DFT results

When CsBr₂F₁₁ (space group I4/mcm, #140) is calculated with r2SCAN, the absolute value of eQV_zz/h at the bromine nucleus is 86.1 MHz and the highest NQR transition frequency for Br is 43.0 MHz.
We ran r2SCAN on VCrGeC (space group P3̄m1, #164) and found that its absolute value of eQV_zz/h at the chromium nucleus is 0.943 MHz, its highest NQR transition frequency for Cr is 0.471 MHz, its zz component of the Ge electric-field-gradient tensor in its principal axis system is -18.6 ×10²¹ V/m², its asymmetry parameter η of the Ge EFG tensor is 0.00, its absolute value of eQV_zz/h at the germanium nucleus is 88.2 MHz and its highest NQR transition frequency for Ge is 14.7 MHz.
When Sc2MgAu (space group P4/mmm) is calculated with r2SCAN, the absolute value of eQV_zz/h at the magnesium nucleus is 5.78 MHz and the highest NQR transition frequency for Mg is 1.73 MHz.
We ran r2SCAN on Na₂Pd₃S₄ (space group Fddd, #70) and found that its absolute value of eQV_zz/h at the sulfur nucleus is 4.26 MHz and its highest NQR transition frequency for S is 2.27 MHz.
We ran r2SCAN on Ca₂AlNbO₆ (space group C2/m, #12) and found that its absolute value of eQV_zz/h at the aluminum nucleus is 0.750 MHz, its highest NQR transition frequency for Al is 0.208 MHz, its zz component of the Nb electric-field-gradient tensor in its principal axis system is 1.58 ×10²¹ V/m², its asymmetry parameter η of the Nb EFG tensor is 0.82, its absolute value of eQV_zz/h at the niobium nucleus is 12.2 MHz and its highest NQR transition frequency for Nb is 1.92 MHz.
When Cu₃Zn₂Ga (space group Cmmm, #65) is calculated with r2SCAN, the absolute value of eQV_zz/h at the gallium nucleus is 7.58 MHz and the highest NQR transition frequency for Ga is 3.80 MHz.
We ran r2SCAN on bazirite (BaZrSi₃O₉) and found that its absolute value of eQV_zz/h at the zirconium nucleus is 0.315 MHz, its highest NQR transition frequency for Zr is 0.094 MHz, its zz component of the Si electric-field-gradient tensor in its principal axis system is 2.61 ×10²¹ V/m² and its asymmetry parameter η of the Si EFG tensor is 0.53.
We ran r²SCAN+rVV10 on C₇H₄ONBr (space group P2₁, #4) and found that its absolute value of eQV_zz/h at the nitrogen nucleus is 6.14 MHz, its highest NQR transition frequency for N is 5.34 MHz, its zz component of the Br electric-field-gradient tensor in its principal axis system is 74.7 ×10²¹ V/m², its asymmetry parameter η of the Br EFG tensor is 0.05, its absolute value of eQV_zz/h at the bromine nucleus is 557 MHz and its highest NQR transition frequency for Br is 279 MHz.